{"compound": "Ca3Mn2FeO9", "space_group": "P3m1", "system": "on the lattice of Sr3Mn2FeO9", "method": "HSE06", "magnetization M [Bohr magnetons per atom]": 0.27}
{"compound": "MgCdMn2Te4", "space_group": "R3m", "method": "PBEsol", "remark": "not the ground state", "volume per atom [A^3/atom]": 32.1}
{"compound": "Rb2CuNiCl6", "space_group": "P-3m1, trigonal", "method": "PBEsol", "average DOS within approximately ±0.2 eV of the Fermi level [states/eV per atom]": 0.741, "spin polarization near EF [%]": -17.47, "largest local magnetic moment (spin contribution) [μB]": 1.304}
{"compound": "NbAl6", "space_group": "C2/m, monoclinic", "method": "r2SCAN", "elastic Debye temperature θD [K]": 438.6}
{"compound": "Zr3Ni3Ge2Si", "space_group": "P-62m, hexagonal", "method": "HSE06", "calculated band gap [eV]": 0.00}
{"compound": "Fe2PdAlC", "space_group": "P4/mmm, tetragonal", "method": "r2SCAN", "magnetization M [Bohr magnetons per atom]": 0.86}
{"compound": "BiSbS3", "space_group": "C2/m, monoclinic", "method": "HSE06+D3", "volume per atom [A^3/atom]": 26.1}
{"compound": "Ta6FeAl2", "space_group": "P-62m, hexagonal", "method": "SOGGA", "volume per atom [A^3/atom]": 16.3}